{"compound": "ZnSe (zinc selenide)", "system": "nearest-neighbor Cl_{Se}–Li_{Zn} pair, charge 0, atom: Se with 3 Zn at 2.41 to 2.42 Å and 1 Li at 2.48 Å, 2.5 Å from the defect", "method": "PBEsol ΔSCF on r2SCAN geometries", "remark": "such values missed their lab check, which had only other elements", "core-level Se 3d binding-energy shift (relative to the perfect crystal) [eV]": -0.39}